Relaxed structures from a DFT study of an adlayer of CuCp on Al/Cu-terminated θ-CuAl2(101)

They can include metastable forms and reference structures, such as a clean host or a free molecule. Learned potentials proposed many of the starting structures, and made any amorphous part.

A slab (Al64C5Cu33H5), relaxed in rev-vdW-DF2 with the first 40 atoms held:
107
Lattice="14.366 0 0 -5.9777 13.0633 0 0 0 25" pbc="T T F"
Al 4.841 0.175 6
Al 9.481 1.808 6
Al -0.245 3.441 6
Al 4.395 5.074 6
Al 9.035 6.707 6
Al -0.691 8.339 6
Al 3.949 9.972 6
Al 8.589 11.605 6
Cu 0.677 1.055 6.348
Cu 5.317 2.688 6.348
Cu 9.958 4.321 6.348
Cu 0.232 5.954 6.348
Cu 4.872 7.587 6.348
Cu 9.512 9.22 6.348
Cu -0.214 10.852 6.348
Cu 4.426 12.485 6.348
Al 12.49 0.901 6.696
Al 2.764 2.534 6.696
Al 7.404 4.167 6.696
Al -2.322 5.8 6.696
Al 2.318 7.433 6.696
Al 6.958 9.066 6.696
Al -2.768 10.699 6.696
Al 1.872 12.332 6.696
Al 7.045 1.556 7.896
Al 11.685 3.189 7.896
Al 1.959 4.822 7.896
Al 6.599 6.455 7.896
Al -3.127 8.088 7.896
Al 1.513 9.721 7.896
Al 6.153 11.353 7.896
Al -3.573 12.986 7.896
Cu 4.492 1.402 8.244
Cu 9.132 3.035 8.244
Cu -0.594 4.668 8.244
Cu 4.046 6.301 8.244
Cu 8.686 7.934 8.244
Cu -1.04 9.567 8.244
Cu 3.6 11.2 8.244
Cu 8.24 12.833 8.244
Al 10.036 0.632 8.607
Al 0.323 2.29 8.584
Al 4.942 3.906 8.589
Al 9.59 5.535 8.592
Al -0.134 7.173 8.583
Al 4.521 8.811 8.593
Al 9.115 10.455 8.61
Al -0.575 12.074 8.581
Al 12.463 0.902 9.713
Al 2.744 2.467 9.797
Al 7.386 4.108 9.76
Al -2.33 5.758 9.759
Al 2.299 7.37 9.765
Al 6.953 9.016 9.799
Al -2.788 10.655 9.76
Al 1.848 12.269 9.765
Cu 8.265 1.725 10.137
Cu -1.434 3.374 10.136
Cu 3.18 4.977 10.148
Cu 7.828 6.617 10.136
Cu -1.895 8.26 10.138
Cu 3.667 0.095 10.153
Cu 2.745 9.884 10.151
Cu 7.383 11.587 10.291
Al -4.805 13.011 10.33
Al 5.728 1.517 10.506
Al 10.341 3.23 10.463
Al 0.635 4.783 10.52
Al 5.284 6.366 10.476
Al 9.914 8.048 10.524
Al 0.194 9.682 10.508
Al 4.825 11.306 10.525
Al 9.936 0.622 11.623
Al 4.43 8.686 11.596
Al 9.156 10.387 11.606
Al 0.183 2.216 11.729
Al 4.862 3.821 11.662
Al 9.504 5.51 11.677
Al -0.213 7.107 11.653
Al -0.642 12.002 11.654
Cu 7.433 0.332 12.033
Cu 11.985 2.075 11.966
Cu 2.329 3.603 12.047
Cu 6.986 5.188 12.029
Cu -2.738 6.887 12.031
Cu 1.9 8.497 12.035
Cu 6.564 10.075 12.083
Cu -3.137 11.782 12.062
Al 6.888 7.638 12.329
Al -2.7 9.385 12.336
Al 2.734 1.207 12.383
Al 7.398 2.817 12.355
Al 12.046 4.515 12.355
Al 2.306 6.105 12.358
Al 1.867 11.003 12.356
Al 6.395 12.771 12.354
Cu -5.406 12.823 12.646
H 5.545 10.223 14.493
C 6.412 10.881 14.46
C 6.344 12.323 14.463
H 8.125 9.477 14.649
C 7.755 10.498 14.592
C 7.704 12.799 14.639
C 8.557 11.672 14.703
H 5.463 12.892 14.766
H 13.95 0.763 14.88
H -4.745 11.69 14.931

A slab (Al64C5Cu33H5), relaxed in rev-vdW-DF2 with the first 40 atoms held:
107
Lattice="14.366 0 0 -5.9777 13.0633 0 0 0 25" pbc="T T F"
Al 4.841 0.175 6
Al 9.481 1.808 6
Al -0.245 3.441 6
Al 4.395 5.074 6
Al 9.035 6.707 6
Al -0.691 8.339 6
Al 3.949 9.972 6
Al 8.589 11.605 6
Cu 0.677 1.055 6.348
Cu 5.317 2.688 6.348
Cu 9.958 4.321 6.348
Cu 0.232 5.954 6.348
Cu 4.872 7.587 6.348
Cu 9.512 9.22 6.348
Cu -0.214 10.852 6.348
Cu 4.426 12.485 6.348
Al 12.49 0.901 6.696
Al 2.764 2.534 6.696
Al 7.404 4.167 6.696
Al -2.322 5.8 6.696
Al 2.318 7.433 6.696
Al 6.958 9.066 6.696
Al -2.768 10.699 6.696
Al 1.872 12.332 6.696
Al 7.045 1.556 7.896
Al 11.685 3.189 7.896
Al 1.959 4.822 7.896
Al 6.599 6.455 7.896
Al -3.127 8.088 7.896
Al 1.513 9.721 7.896
Al 6.153 11.353 7.896
Al -3.573 12.986 7.896
Cu 4.492 1.402 8.244
Cu 9.132 3.035 8.244
Cu -0.594 4.668 8.244
Cu 4.046 6.301 8.244
Cu 8.686 7.934 8.244
Cu -1.04 9.567 8.244
Cu 3.6 11.2 8.244
Cu 8.24 12.833 8.244
Al 10.027 0.64 8.588
Al 0.31 2.269 8.592
Al 4.952 3.907 8.583
Al 9.608 5.545 8.593
Al -0.167 7.189 8.61
Al 4.51 8.808 8.581
Al 9.143 10.43 8.607
Al -0.568 12.087 8.585
Al -2.795 10.7 9.712
Al 12.472 0.842 9.76
Al 2.755 2.492 9.759
Al 7.384 4.104 9.765
Al -2.326 5.751 9.802
Al 2.297 7.389 9.76
Al 6.934 9.002 9.765
Al 1.853 12.263 9.798
Cu 3.652 0.108 10.135
Cu 8.264 1.71 10.149
Cu -1.453 3.351 10.135
Cu 3.191 4.994 10.137
Cu 7.372 11.523 10.136
Cu 7.831 6.618 10.151
Cu 2.775 9.892 10.154
Cu -1.897 8.324 10.297
Al 0.282 9.747 10.328
Al 5.72 1.516 10.521
Al 10.37 3.098 10.475
Al 0.635 4.78 10.523
Al 5.28 6.416 10.508
Al 9.911 8.039 10.525
Al 4.835 11.314 10.506
Al -4.917 13.028 10.462
Al 9.515 5.419 11.595
Al -0.124 7.117 11.604
Al 9.042 10.42 11.622
Al 9.948 0.555 11.662
Al 0.224 2.244 11.678
Al 4.872 3.841 11.653
Al 4.443 8.736 11.655
Al -0.712 12.012 11.733
Cu 7.414 0.335 12.048
Cu 12.072 1.921 12.029
Cu 2.348 3.621 12.031
Cu 6.986 5.23 12.035
Cu 6.54 10.129 12.033
Cu -3.275 11.874 11.966
Cu -2.717 6.809 12.087
Cu 1.947 8.515 12.063
Al 11.971 4.37 12.327
Al 2.386 6.119 12.335
Al 2.767 1.25 12.356
Al 7.391 2.838 12.358
Al 6.95 7.736 12.356
Al -2.892 9.508 12.356
Al 1.834 11.001 12.387
Al 6.504 12.613 12.355
Cu -0.33 9.545 12.64
H 10.568 6.993 14.489
C -2.913 7.627 14.459
C -2.94 9.07 14.464
H -1.24 6.174 14.648
C -1.581 7.206 14.589
C -1.566 9.508 14.639
C -0.746 8.357 14.703
H -3.804 9.663 14.771
H 0.319 8.344 14.925
H -1.268 10.526 14.884

A slab (Al64C5Cu33H5), relaxed in rev-vdW-DF2 with the first 40 atoms held:
107
Lattice="14.366 0 0 -5.9777 13.0633 0 0 0 25" pbc="T T F"
Al 4.841 0.175 6
Al 9.481 1.808 6
Al -0.245 3.441 6
Al 4.395 5.074 6
Al 9.035 6.707 6
Al -0.691 8.339 6
Al 3.949 9.972 6
Al 8.589 11.605 6
Cu 0.677 1.055 6.348
Cu 5.317 2.688 6.348
Cu 9.958 4.321 6.348
Cu 0.232 5.954 6.348
Cu 4.872 7.587 6.348
Cu 9.512 9.22 6.348
Cu -0.214 10.852 6.348
Cu 4.426 12.485 6.348
Al 12.49 0.901 6.696
Al 2.764 2.534 6.696
Al 7.404 4.167 6.696
Al -2.322 5.8 6.696
Al 2.318 7.433 6.696
Al 6.958 9.066 6.696
Al -2.768 10.699 6.696
Al 1.872 12.332 6.696
Al 7.045 1.556 7.896
Al 11.685 3.189 7.896
Al 1.959 4.822 7.896
Al 6.599 6.455 7.896
Al -3.127 8.088 7.896
Al 1.513 9.721 7.896
Al 6.153 11.353 7.896
Al -3.573 12.986 7.896
Cu 4.492 1.402 8.244
Cu 9.132 3.035 8.244
Cu -0.594 4.668 8.244
Cu 4.046 6.301 8.244
Cu 8.686 7.934 8.244
Cu -1.04 9.567 8.244
Cu 3.6 11.2 8.244
Cu 8.24 12.833 8.244
Al 10.026 0.652 8.592
Al 0.307 2.274 8.59
Al 4.958 3.899 8.611
Al 9.6 5.545 8.584
Al -0.139 7.174 8.591
Al 4.509 8.8 8.592
Al 9.152 10.443 8.582
Al -0.576 12.072 8.596
Al 2.721 2.482 9.749
Al 12.47 0.854 9.761
Al 7.39 4.133 9.752
Al -2.337 5.749 9.771
Al 2.301 7.369 9.757
Al 6.949 9.026 9.763
Al -2.78 10.64 9.768
Al 1.858 12.279 9.77
Cu 3.631 0.089 10.134
Cu 7.837 6.641 10.124
Cu 2.743 9.876 10.127
Cu 8.295 1.759 10.233
Cu -1.445 3.36 10.154
Cu 3.201 4.982 10.15
Cu -1.898 8.257 10.151
Cu 7.389 11.529 10.152
Al 5.785 1.525 10.393
Al 10.372 3.179 10.516
Al 0.638 4.801 10.495
Al 5.273 6.465 10.485
Al 9.92 8.053 10.508
Al 0.185 9.681 10.505
Al 4.837 11.299 10.508
Al -4.892 12.953 10.51
Al 10.012 0.567 11.596
Al 0.245 2.229 11.668
Al 4.907 3.879 11.656
Al 9.495 5.488 11.669
Al -0.216 7.104 11.659
Al 4.422 8.756 11.671
Al 9.064 10.366 11.657
Al -0.657 12.01 11.666
Cu 12.09 1.981 12.042
Cu 2.338 3.629 12.028
Cu 6.968 5.299 11.974
Cu -2.747 6.873 12.04
Cu 1.897 8.485 12.022
Cu 6.54 10.142 12.037
Cu -3.193 11.757 12.022
Cu 7.454 0.296 12.052
Al 2.731 1.224 12.329
Al 2.329 6.114 12.348
Al 1.887 10.955 12.313
Al 6.521 12.648 12.348
Al 7.5 2.959 12.424
Al 12.035 4.484 12.361
Al 6.961 7.758 12.355
Al -2.777 9.37 12.361
Cu 5.232 1.549 12.75
C 7.64 2.72 14.572
H 9.232 1.128 14.688
C 8.172 1.382 14.71
C 6.203 2.604 14.744
H 8.194 3.626 14.824
C 7.115 0.493 14.867
C 5.883 1.236 14.889
H 5.518 3.442 14.858
H 1.22 12.48 14.994
H 4.913 0.841 15.193

A slab (Al64C10Cu34H10), relaxed in rev-vdW-DF2 with the first 40 atoms held:
118
Lattice="14.366 0 0 -5.9777 13.0633 0 0 0 25" pbc="T T F"
Al 4.841 0.175 6
Al 9.481 1.808 6
Al -0.245 3.441 6
Al 4.395 5.074 6
Al 9.035 6.707 6
Al -0.691 8.339 6
Al 3.949 9.972 6
Al 8.589 11.605 6
Cu 0.677 1.055 6.348
Cu 5.317 2.688 6.348
Cu 9.958 4.321 6.348
Cu 0.232 5.954 6.348
Cu 4.872 7.587 6.348
Cu 9.512 9.22 6.348
Cu -0.214 10.852 6.348
Cu 4.426 12.485 6.348
Al 12.49 0.901 6.696
Al 2.764 2.534 6.696
Al 7.404 4.167 6.696
Al -2.322 5.8 6.696
Al 2.318 7.433 6.696
Al 6.958 9.066 6.696
Al -2.768 10.699 6.696
Al 1.872 12.332 6.696
Al 7.045 1.556 7.896
Al 11.685 3.189 7.896
Al 1.959 4.822 7.896
Al 6.599 6.455 7.896
Al -3.127 8.088 7.896
Al 1.513 9.721 7.896
Al 6.153 11.353 7.896
Al -3.573 12.986 7.896
Cu 4.492 1.402 8.244
Cu 9.132 3.035 8.244
Cu -0.594 4.668 8.244
Cu 4.046 6.301 8.244
Cu 8.686 7.934 8.244
Cu -1.04 9.567 8.244
Cu 3.6 11.2 8.244
Cu 8.24 12.833 8.244
Al 10.029 0.639 8.584
Al 0.324 2.271 8.597
Al 4.923 3.921 8.601
Al 9.607 5.545 8.584
Al -0.17 7.178 8.627
Al 4.52 8.821 8.579
Al 9.136 10.428 8.603
Al -0.571 12.086 8.582
Al 2.288 7.434 9.714
Al -2.793 10.691 9.704
Al 12.472 0.832 9.764
Al 2.769 2.487 9.791
Al 7.383 4.111 9.764
Al -2.334 5.733 9.792
Al 6.934 8.989 9.799
Al 1.862 12.273 9.794
Cu 3.647 0.1 10.129
Cu 8.266 1.711 10.138
Cu -1.454 3.343 10.14
Cu 2.785 9.906 10.143
Cu 7.361 11.509 10.137
Cu 7.855 6.618 10.153
Cu 3.187 5.048 10.274
Al 5.362 6.473 10.336
Cu -1.914 8.326 10.284
Al 0.266 9.806 10.313
Al -4.909 12.972 10.436
Al 5.719 1.512 10.534
Al 10.373 3.094 10.478
Al 0.628 4.759 10.535
Al 9.907 8.03 10.511
Al 4.832 11.309 10.52
Al 0.216 2.182 11.631
Al 4.954 3.852 11.607
Al 9.523 5.41 11.603
Al -0.167 7.147 11.583
Al 9.013 10.4 11.636
Al 9.943 0.555 11.665
Al 4.387 8.739 11.736
Al -0.717 12.059 11.74
Cu 7.419 0.348 12.048
Cu 12.068 1.914 12.034
Cu 1.853 8.603 11.985
Cu 6.516 10.125 12.049
Cu -3.273 11.8 11.95
Cu 2.367 3.554 12.071
Cu 7.037 5.237 12.064
Cu -2.73 6.798 12.065
Al 2.69 1.136 12.341
Al 7.456 2.84 12.347
Al 11.973 4.368 12.34
Al 2.243 6.223 12.352
Al 6.934 7.733 12.385
Al -2.958 9.439 12.374
Al 1.82 11.032 12.404
Al 6.493 12.605 12.366
Cu -0.405 9.61 12.619
Cu 4.794 6.285 12.667
H 1.395 3.668 14.514
C 2.249 4.344 14.488
C 2.154 5.784 14.473
H 10.607 6.933 14.535
C -2.909 7.613 14.513
C -3.008 9.051 14.499
C 3.597 3.987 14.633
C -1.558 7.26 14.646
H 3.987 2.973 14.687
C 4.377 5.177 14.736
H -1.175 6.243 14.697
C 3.503 6.287 14.654
C -0.783 8.452 14.738
C -1.659 9.559 14.66
H 1.261 6.338 14.764
H -3.903 9.609 14.778
H 3.753 7.324 14.877
H 0.284 8.509 14.948
H -1.409 10.598 14.87
H 5.439 5.216 14.969

A slab (Al64C10Cu34H10), relaxed in rev-vdW-DF2 with the first 40 atoms held:
118
Lattice="14.366 0 0 -5.9777 13.0633 0 0 0 25" pbc="T T F"
Al 4.841 0.175 6
Al 9.481 1.808 6
Al -0.245 3.441 6
Al 4.395 5.074 6
Al 9.035 6.707 6
Al -0.691 8.339 6
Al 3.949 9.972 6
Al 8.589 11.605 6
Cu 0.677 1.055 6.348
Cu 5.317 2.688 6.348
Cu 9.958 4.321 6.348
Cu 0.232 5.954 6.348
Cu 4.872 7.587 6.348
Cu 9.512 9.22 6.348
Cu -0.214 10.852 6.348
Cu 4.426 12.485 6.348
Al 12.49 0.901 6.696
Al 2.764 2.534 6.696
Al 7.404 4.167 6.696
Al -2.322 5.8 6.696
Al 2.318 7.433 6.696
Al 6.958 9.066 6.696
Al -2.768 10.699 6.696
Al 1.872 12.332 6.696
Al 7.045 1.556 7.896
Al 11.685 3.189 7.896
Al 1.959 4.822 7.896
Al 6.599 6.455 7.896
Al -3.127 8.088 7.896
Al 1.513 9.721 7.896
Al 6.153 11.353 7.896
Al -3.573 12.986 7.896
Cu 4.492 1.402 8.244
Cu 9.132 3.035 8.244
Cu -0.594 4.668 8.244
Cu 4.046 6.301 8.244
Cu 8.686 7.934 8.244
Cu -1.04 9.567 8.244
Cu 3.6 11.2 8.244
Cu 8.24 12.833 8.244
Al 10.04 0.634 8.586
Al 0.31 2.264 8.598
Al 4.977 3.923 8.592
Al 9.551 5.55 8.609
Al -0.131 7.166 8.586
Al 4.504 8.795 8.598
Al 9.171 10.455 8.592
Al -0.62 12.082 8.609
Al 2.736 2.524 9.708
Al 6.93 9.055 9.708
Al 12.476 0.845 9.761
Al 7.395 4.098 9.826
Al -2.34 5.743 9.76
Al 2.304 7.376 9.761
Al -2.777 10.63 9.826
Al 1.854 12.275 9.76
Cu 8.301 1.713 10.142
Cu -1.46 3.355 10.126
Cu 3.203 4.997 10.137
Cu -1.871 8.245 10.141
Cu 2.734 9.887 10.126
Cu 7.397 11.529 10.137
Cu 3.623 0.137 10.293
Al 5.818 1.514 10.315
Cu 7.817 6.669 10.293
Al 10.012 8.046 10.314
Al 10.371 3.128 10.517
Al 0.616 4.852 10.464
Al 5.265 6.394 10.534
Al 0.199 9.659 10.517
Al 4.81 11.384 10.464
Al -4.907 12.926 10.535
Al 0.198 2.247 11.629
Al 9.586 5.444 11.602
Al 4.392 8.779 11.628
Al -0.586 11.976 11.602
Al 9.959 0.596 11.685
Al 4.817 3.775 11.666
Al -0.213 7.127 11.685
Al 9.011 10.307 11.666
Cu 12.071 1.968 12.032
Cu 2.254 3.693 11.967
Cu 1.899 8.5 12.032
Cu 6.448 10.224 11.967
Cu 7.475 0.288 12.062
Cu 6.987 5.165 12.093
Cu -2.698 6.82 12.062
Cu -3.186 11.697 12.093
Al 7.339 2.734 12.34
Al 12.101 4.443 12.346
Al -2.833 9.266 12.339
Al 1.929 10.974 12.345
Al 2.629 1.329 12.352
Al 2.312 6.128 12.365
Al 6.82 7.859 12.352
Al 6.507 12.659 12.365
Cu 5.188 1.326 12.631
Cu 9.379 7.861 12.63
C 2.57 0.884 14.464
H 5.912 5.325 14.487
C 6.793 5.965 14.459
C 6.754 7.408 14.462
H -4.277 11.875 14.487
C -3.387 12.504 14.46
C 3.945 1.314 14.644
C 8.128 5.555 14.601
C 8.123 7.855 14.644
C -2.058 12.076 14.601
C 4.759 0.16 14.714
H 8.478 4.526 14.66
C 8.952 6.713 14.714
H -1.721 11.044 14.66
H 1.708 1.482 14.763
H 5.883 7.994 14.758
H 5.825 0.142 14.932
H 4.248 2.333 14.878
H 10.017 6.709 14.936
H 8.412 8.879 14.875

A slab (Al64C10Cu34H10), relaxed in rev-vdW-DF2 with the first 40 atoms held:
118
Lattice="14.366 0 0 -5.9777 13.0633 0 0 0 25" pbc="T T F"
Al 4.841 0.175 6
Al 9.481 1.808 6
Al -0.245 3.441 6
Al 4.395 5.074 6
Al 9.035 6.707 6
Al -0.691 8.339 6
Al 3.949 9.972 6
Al 8.589 11.605 6
Cu 0.677 1.055 6.348
Cu 5.317 2.688 6.348
Cu 9.958 4.321 6.348
Cu 0.232 5.954 6.348
Cu 4.872 7.587 6.348
Cu 9.512 9.22 6.348
Cu -0.214 10.852 6.348
Cu 4.426 12.485 6.348
Al 12.49 0.901 6.696
Al 2.764 2.534 6.696
Al 7.404 4.167 6.696
Al -2.322 5.8 6.696
Al 2.318 7.433 6.696
Al 6.958 9.066 6.696
Al -2.768 10.699 6.696
Al 1.872 12.332 6.696
Al 7.045 1.556 7.896
Al 11.685 3.189 7.896
Al 1.959 4.822 7.896
Al 6.599 6.455 7.896
Al -3.127 8.088 7.896
Al 1.513 9.721 7.896
Al 6.153 11.353 7.896
Al -3.573 12.986 7.896
Cu 4.492 1.402 8.244
Cu 9.132 3.035 8.244
Cu -0.594 4.668 8.244
Cu 4.046 6.301 8.244
Cu 8.686 7.934 8.244
Cu -1.04 9.567 8.244
Cu 3.6 11.2 8.244
Cu 8.24 12.833 8.244
Al 10.042 0.656 8.596
Al 0.28 2.288 8.617
Al 4.961 3.9 8.6
Al 9.599 5.533 8.605
Al -0.126 7.188 8.587
Al 4.497 8.798 8.594
Al 9.148 10.435 8.587
Al -0.574 12.071 8.59
Al -2.345 5.8 9.719
Al 12.486 0.853 9.795
Al 2.729 2.49 9.751
Al 7.381 4.121 9.751
Al 2.303 7.357 9.793
Al 6.949 9.015 9.762
Al -2.772 10.645 9.762
Al 1.857 12.272 9.774
Cu 3.626 0.082 10.114
Cu 7.827 6.636 10.116
Cu -1.884 8.27 10.14
Cu 2.729 9.866 10.133
Cu 7.381 11.519 10.141
Cu 8.293 1.751 10.23
Cu 3.231 4.987 10.156
Cu -1.444 3.428 10.307
Al 0.728 4.859 10.323
Al 5.774 1.522 10.413
Al 10.367 3.164 10.53
Al 5.281 6.455 10.486
Al 9.895 8.125 10.463
Al 0.176 9.686 10.52
Al 4.84 11.246 10.478
Al -4.898 12.938 10.525
Al 9.999 0.513 11.557
Al 0.336 2.229 11.615
Al 4.924 3.88 11.669
Al 9.461 5.526 11.658
Al -0.274 7.115 11.74
Al 4.402 8.73 11.681
Al 9.041 10.396 11.689
Al -0.678 12.02 11.686
Cu 6.974 5.284 11.98
Cu -2.84 6.968 11.973
Cu 1.873 8.483 12.038
Cu 6.532 10.086 12.035
Cu -3.201 11.764 12.017
Cu 7.437 0.298 12.052
Cu 12.113 1.908 12.085
Cu 2.393 3.635 12.054
Al 2.815 1.219 12.307
Al 1.862 10.954 12.33
Al 6.44 12.534 12.337
Al 7.552 2.957 12.433
Al 11.91 4.606 12.37
Al 2.289 6.106 12.386
Al 6.952 7.723 12.365
Al -2.78 9.399 12.368
Cu 0.113 4.662 12.637
Cu 5.279 1.6 12.8
H 11.119 2.047 14.533
C 11.971 2.723 14.499
C 11.878 4.163 14.487
C -1.046 2.362 14.624
C 7.868 2.656 14.596
C -1.134 4.663 14.65
H 9.177 0.813 14.663
C 8.181 1.25 14.714
H 13.706 1.347 14.675
C -0.263 3.551 14.718
C 6.445 2.777 14.802
H 8.572 3.469 14.782
H 10.994 4.726 14.792
C 6.997 0.544 14.901
C 5.903 1.478 14.941
H 0.802 3.589 14.938
H 5.899 3.714 14.888
H -0.88 5.698 14.871
H 0.926 12.53 15.013
H 4.89 1.252 15.277

A slab (Al64C10Cu34H10), relaxed in rev-vdW-DF2 with the first 40 atoms held:
118
Lattice="14.366 0 0 -5.9777 13.0633 0 0 0 25" pbc="T T F"
Al 4.841 0.175 6
Al 9.481 1.808 6
Al -0.245 3.441 6
Al 4.395 5.074 6
Al 9.035 6.707 6
Al -0.691 8.339 6
Al 3.949 9.972 6
Al 8.589 11.605 6
Cu 0.677 1.055 6.348
Cu 5.317 2.688 6.348
Cu 9.958 4.321 6.348
Cu 0.232 5.954 6.348
Cu 4.872 7.587 6.348
Cu 9.512 9.22 6.348
Cu -0.214 10.852 6.348
Cu 4.426 12.485 6.348
Al 12.49 0.901 6.696
Al 2.764 2.534 6.696
Al 7.404 4.167 6.696
Al -2.322 5.8 6.696
Al 2.318 7.433 6.696
Al 6.958 9.066 6.696
Al -2.768 10.699 6.696
Al 1.872 12.332 6.696
Al 7.045 1.556 7.896
Al 11.685 3.189 7.896
Al 1.959 4.822 7.896
Al 6.599 6.455 7.896
Al -3.127 8.088 7.896
Al 1.513 9.721 7.896
Al 6.153 11.353 7.896
Al -3.573 12.986 7.896
Cu 4.492 1.402 8.244
Cu 9.132 3.035 8.244
Cu -0.594 4.668 8.244
Cu 4.046 6.301 8.244
Cu 8.686 7.934 8.244
Cu -1.04 9.567 8.244
Cu 3.6 11.2 8.244
Cu 8.24 12.833 8.244
Al 10.04 0.635 8.586
Al 0.31 2.264 8.598
Al 4.976 3.924 8.591
Al 9.552 5.551 8.609
Al -0.131 7.166 8.586
Al 4.504 8.796 8.598
Al 9.171 10.456 8.592
Al -0.62 12.082 8.609
Al 2.736 2.524 9.708
Al 6.93 9.056 9.708
Al 12.476 0.846 9.76
Al 7.395 4.101 9.825
Al -2.34 5.745 9.76
Al 2.304 7.377 9.761
Al -2.776 10.632 9.826
Al 1.854 12.277 9.76
Cu 8.302 1.715 10.142
Cu -1.46 3.357 10.127
Cu 3.203 4.998 10.138
Cu -1.87 8.246 10.141
Cu 2.734 9.889 10.127
Cu 7.397 11.53 10.137
Cu 3.624 0.14 10.292
Al 5.819 1.519 10.314
Cu 7.818 6.672 10.292
Al 10.013 8.05 10.315
Al 10.371 3.13 10.517
Al 0.616 4.853 10.465
Al 5.265 6.397 10.534
Al 0.199 9.662 10.517
Al 4.81 11.386 10.465
Al -4.906 12.927 10.533
Al 0.198 2.248 11.628
Al 9.586 5.448 11.603
Al 4.393 8.78 11.629
Al -0.585 11.981 11.602
Al 9.959 0.598 11.685
Al 4.821 3.781 11.664
Al -0.212 7.128 11.685
Al 9.014 10.311 11.664
Cu 12.071 1.97 12.032
Cu 2.256 3.691 11.968
Cu 1.9 8.502 12.033
Cu 6.449 10.225 11.967
Cu 7.473 0.293 12.062
Cu 6.989 5.17 12.093
Cu -2.697 6.823 12.062
Cu -3.181 11.7 12.093
Al 7.344 2.741 12.341
Al 12.101 4.445 12.346
Al -2.825 9.271 12.342
Al 1.928 10.978 12.346
Al 2.622 1.324 12.354
Al 2.313 6.128 12.365
Al 6.821 7.861 12.353
Al 6.508 12.661 12.364
Cu 5.185 1.342 12.63
Cu 9.383 7.87 12.631
C 2.533 0.839 14.463
H 5.95 5.309 14.497
C 6.819 5.965 14.466
C 6.753 7.407 14.465
H -4.165 11.773 14.501
C -3.323 12.463 14.464
C 3.871 1.364 14.645
C 8.161 5.58 14.608
C 8.112 7.88 14.644
C -1.968 12.131 14.608
C 4.768 0.271 14.714
H 1.627 1.377 14.745
H 8.531 4.559 14.665
C 8.964 6.754 14.715
H -1.558 11.124 14.663
H 5.87 7.98 14.756
H 5.829 0.33 14.949
H 4.103 2.406 14.857
H 10.028 6.772 14.941
H 8.383 8.911 14.866

A slab (Al64C15Cu35H15), relaxed in rev-vdW-DF2 with the first 40 atoms held:
129
Lattice="14.366 0 0 -5.9777 13.0633 0 0 0 25" pbc="T T F"
Al 4.841 0.175 6
Al 9.481 1.808 6
Al -0.245 3.441 6
Al 4.395 5.074 6
Al 9.035 6.707 6
Al -0.691 8.339 6
Al 3.949 9.972 6
Al 8.589 11.605 6
Cu 0.677 1.055 6.348
Cu 5.317 2.688 6.348
Cu 9.958 4.321 6.348
Cu 0.232 5.954 6.348
Cu 4.872 7.587 6.348
Cu 9.512 9.22 6.348
Cu -0.214 10.852 6.348
Cu 4.426 12.485 6.348
Al 12.49 0.901 6.696
Al 2.764 2.534 6.696
Al 7.404 4.167 6.696
Al -2.322 5.8 6.696
Al 2.318 7.433 6.696
Al 6.958 9.066 6.696
Al -2.768 10.699 6.696
Al 1.872 12.332 6.696
Al 7.045 1.556 7.896
Al 11.685 3.189 7.896
Al 1.959 4.822 7.896
Al 6.599 6.455 7.896
Al -3.127 8.088 7.896
Al 1.513 9.721 7.896
Al 6.153 11.353 7.896
Al -3.573 12.986 7.896
Cu 4.492 1.402 8.244
Cu 9.132 3.035 8.244
Cu -0.594 4.668 8.244
Cu 4.046 6.301 8.244
Cu 8.686 7.934 8.244
Cu -1.04 9.567 8.244
Cu 3.6 11.2 8.244
Cu 8.24 12.833 8.244
Al 10.029 0.631 8.594
Al 0.331 2.289 8.588
Al 4.918 3.916 8.602
Al 9.604 5.535 8.588
Al -0.163 7.177 8.615
Al 4.529 8.822 8.584
Al 9.106 10.44 8.622
Al -0.571 12.084 8.578
Al 12.464 0.885 9.701
Al 2.288 7.424 9.71
Al -2.795 10.688 9.709
Al 2.763 2.473 9.812
Al 7.386 4.101 9.764
Al -2.326 5.737 9.776
Al 6.942 8.988 9.813
Al 1.855 12.264 9.791
Cu 3.67 0.098 10.136
Cu 8.256 1.711 10.127
Cu -1.442 3.359 10.13
Cu 7.852 6.606 10.141
Cu 2.779 9.899 10.139
Cu 3.178 5.028 10.267
Al 5.368 6.412 10.326
Cu -1.912 8.313 10.256
Al 0.258 9.793 10.325
Cu 7.357 11.576 10.279
Al -4.818 13.015 10.301
Al 10.349 3.171 10.44
Al 5.727 1.498 10.529
Al 0.623 4.76 10.546
Al 9.912 8.011 10.52
Al 4.817 11.289 10.523
Al 9.902 0.6 11.637
Al 4.941 3.819 11.607
Al 9.508 5.439 11.64
Al -0.174 7.148 11.592
Al 9.093 10.378 11.581
Al 0.174 2.194 11.679
Al 4.386 8.67 11.674
Al -0.704 12.043 11.744
Cu 7.414 0.336 12.047
Cu 11.982 1.999 11.951
Cu -2.729 6.807 12.044
Cu 1.863 8.592 11.981
Cu -3.234 11.8 11.969
Cu 2.35 3.551 12.079
Cu 7.035 5.184 12.064
Cu 6.529 10.063 12.072
Al 11.98 4.401 12.349
Al 2.246 6.219 12.346
Al 6.92 7.645 12.342
Al 2.689 1.139 12.357
Al 7.453 2.806 12.355
Al -2.887 9.427 12.372
Al 1.844 11.027 12.4
Al 6.317 12.703 12.373
Cu -5.496 12.825 12.615
Cu 4.792 6.236 12.666
Cu -0.347 9.609 12.664
H 1.296 3.74 14.506
C 2.185 4.371 14.491
C 2.165 5.813 14.472
C -2.969 9.063 14.513
H 5.506 10.178 14.533
C 6.351 10.865 14.516
C 6.239 12.302 14.5
C 3.512 3.944 14.646
H 10.671 6.936 14.565
C -2.854 7.628 14.557
H 3.849 2.912 14.704
C 3.539 6.245 14.657
C -1.502 7.293 14.708
H 8.095 9.51 14.715
C -1.628 9.59 14.679
C 7.703 10.524 14.662
C 7.582 12.82 14.668
C 4.351 5.091 14.75
H -1.107 6.28 14.764
H 1.302 6.414 14.76
C -0.741 8.494 14.786
H -3.871 9.615 14.777
C 8.468 11.723 14.753
H 5.336 12.854 14.765
H 13.801 0.8 14.863
H 3.84 7.267 14.883
H -1.391 10.634 14.877
H 5.416 5.076 14.973
H 0.323 8.566 15.006
H -4.833 11.789 14.968
